compound & symmetry & method & remark & alloy formation energy referenced to the P63/mmc phases of cadmium and magnesium [meV/atom] \\
\hline
ordered Mg$_{0.5}$Cd$_{0.5}$ & #38 & PBE & doubtful: it includes the strain energy of another functional's geometry & -85.79 \\